Q: What does r2SCAN-L give for Na$_5$AuCl$_4$ [C2/m, monoclinic]?
A: The calculated smallest direct gap is 3.086 eV.

Q: What does GLLB-SC give for Al$_3$N$_2$As [Cmc2$_1$, orthorhombic] (+0.75% equibiaxial strain in (001))?
A: The calculated smallest direct gap is 3.774 eV.